r²SCAN-D4//ωB97X-D3(BJ) run on gas-phase dissociation c-C4H3F5 → C4H3F4 (SMILES F[C]1CC(F)C1(F)F) + F, parent molecule: 1,1,2,2,3-pentafluorocyclobutane (remark: not checked against measurements) finished: dissociation energy at 0 K = 4.90 eV